With r2SCAN-D4//ωB97X-D3(BJ), we obtain for the gas-phase dissociative electron attachment e⁻ + TaH2F → TaHF⁻ + H (remark: not checked against measurements) a thermochemical threshold energy at 0 K of 2.41 eV.

With B2GP-PLYP-D3(BJ)//ωB97X-D3(BJ), we obtain for the gas-phase dissociative ionization e⁻ + BMe(NEt2) → B(NEt2)⁺ + CH3 + 2 e⁻ (remark: not checked against measurements) a thermochemical threshold energy at 0 K of 10.79 eV.

With ωB97M-V//ωB97X-D3(BJ), we obtain for the gas-phase dissociative ionization e⁻ + GeMe3(NEt2) → GeMe3⁺ + NEt2 + 2 e⁻ (remark: not checked against measurements) a thermochemical threshold energy at 0 K of 9.41 eV.

Calculations on the appearance of I⁺ from gaseous SiOI under electron impact (co-products: SiO + 2 e⁻) with r2SCAN-D4//ωB97X-D3(BJ) (remark: not checked against measurements) yield a thermochemical threshold energy at 0 K of 11.31 eV.

With PBE0-D3(BJ)//ωB97X-D3(BJ), we obtain for the gas-phase dissociative electron attachment e⁻ + Nb(NtBu)H → Nb(NtBu) + H⁻ (remark: not checked against measurements) a thermochemical threshold energy at 0 K of 2.10 eV.

Calculations on the gas-phase dissociative electron attachment e⁻ + MoCpCl → MoCp + Cl⁻ with r2SCAN-D4//ωB97X-D3(BJ) (remark: not checked against measurements) yield a thermochemical threshold energy at 0 K of 1.70 eV.

With r2SCAN-D4//ωB97X-D3(BJ), we obtain for the gas-phase dissociative ionization e⁻ + SeCl(NMe2) → SeCl⁺ + NMe2 + 2 e⁻ (remark: not checked against measurements) a thermochemical threshold energy at 0 K of 11.42 eV.

Calculations on the gas-phase ion-pair formation e⁻ + InCl2(OSiMe3) → InCl2⁻ + OSiMe3⁺ (rearranged) + e⁻ with r2SCAN-D4//ωB97X-D3(BJ) (remark: not checked against measurements) yield a thermochemical threshold energy at 0 K of 6.40 eV.

With PBE0-D3(BJ)//ωB97X-D3(BJ), we obtain for the gas-phase dissociative ionization e⁻ + CuCl(C2Me2) → Cu(C2Me2)⁺ + Cl + 2 e⁻ (C2Me2: 2-butyne) (remark: not checked against measurements) a thermochemical threshold energy at 0 K of 10.70 eV.

Calculations on the gas-phase ion-pair formation e⁻ + TiMeCl3 → TiCl3⁻ + CH3⁺ + e⁻ with CCSD(T)//ωB97X-D3(BJ) (remark: not checked against measurements; a large triples correction) yield a thermochemical threshold energy at 0 K of 10.22 eV.

With ωB97M-V//ωB97X-D3(BJ), we obtain for the gas-phase ion-pair formation e⁻ + SiH3(iPr) → SiH3⁻ + iPr⁺ + e⁻ (remark: not checked against measurements) a thermochemical threshold energy at 0 K of 9.25 eV.

Calculations on the loss of Cl⁻ from SnCl₃Br on gas-phase electron attachment to leave neutral SnCl₂Br with B2GP-PLYP-D3(BJ)//ωB97X-D3(BJ) (remark: not checked against measurements) yield a thermochemical threshold energy at 0 K of -0.05 eV.

With PBE0-D3(BJ)//ωB97X-D3(BJ), we obtain for the gas-phase reaction e + GaF(OH)₂ → OH⁺ + GaF(OH) + 2e (remark: not checked against measurements) a thermochemical threshold energy at 0 K of 17.08 eV.

With B2GP-PLYP-D3(BJ)//ωB97X-D3(BJ), we obtain for the gas-phase dissociative electron attachment e⁻ + SnF(dmamp) → SnF⁻ + dmamp (dmamp: 1-dimethylamino-2-methyl-2-propoxo) (remark: not checked against measurements) a thermochemical threshold energy at 0 K of 3.49 eV.

Calculations on electron-impact ion-pair formation from gas-phase MoF₂Cl₃ giving MoFCl₃⁺ and F⁻ with PBE0-D3(BJ)//ωB97X-D3(BJ) (remark: not checked against measurements) yield a thermochemical threshold energy at 0 K of 9.16 eV.

Calculations on the dissociative attachment process e + RuHCl₃ → H + RuCl₃⁻ in the gas phase with B2GP-PLYP-D3(BJ)//ωB97X-D3(BJ) (remark: not checked against measurements; a ground state's spin is unsure) yield a thermochemical threshold energy at 0 K of -1.24 eV.

With B2GP-PLYP-D3(BJ)//ωB97X-D3(BJ), we obtain for the dissociative attachment process e + SbOF₃ → O + SbF₃⁻ in the gas phase (remark: not checked against measurements) a thermochemical threshold energy at 0 K of 0.91 eV.

Calculations on the gas-phase ion-pair formation e⁻ + HfF(NH3) → HfF⁻ + NH3⁺ + e⁻ with B2GP-PLYP-D3(BJ)//ωB97X-D3(BJ) (remark: not checked against measurements) yield a thermochemical threshold energy at 0 K of 10.97 eV.

With ωB97M-V//ωB97X-D3(BJ), we obtain for electron-impact cracking of RuF(CO) gas to Ru(CO)⁺ + F + 2e⁻ (remark: not checked against measurements) a thermochemical threshold energy at 0 K of 11.72 eV.

Calculations on the gas-phase dissociative ionization e⁻ + TeMe(SMe) → TeMe + SMe⁺ + 2 e⁻ with CCSD(T)//ωB97X-D3(BJ) (remark: not checked against measurements) yield a thermochemical threshold energy at 0 K of 11.33 eV.

With B2GP-PLYP-D3(BJ)//ωB97X-D3(BJ), we obtain for the P(SH)₂⁺ + SH⁻ channel in the electron-impact ion-pair dissociation of gas-phase P(SH)₃ (remark: not checked against measurements) a thermochemical threshold energy at 0 K of 7.69 eV.

With ωB97M-V//ωB97X-D3(BJ), we obtain for the gas-phase dissociative electron attachment e⁻ + SnF4(AsH3) → SnF3(AsH3) + F⁻ (remark: not checked against measurements) a thermochemical threshold energy at 0 K of 1.28 eV.

Calculations on the gas-phase dissociative ionization e⁻ + ZrF2(OH) → ZrF2 + OH⁺ + 2 e⁻ with ωB97M-V//ωB97X-D3(BJ) (remark: not checked against measurements; a ground state's spin is unsure) yield a thermochemical threshold energy at 0 K of 18.73 eV.

With CCSD(T)//ωB97X-D3(BJ), we obtain for the gas-phase dissociative ionization e⁻ + SbH2(iPr) → SbH(iPr)⁺ (rearranged) + H + 2 e⁻ (remark: not checked against measurements) a thermochemical threshold energy at 0 K of 10.43 eV.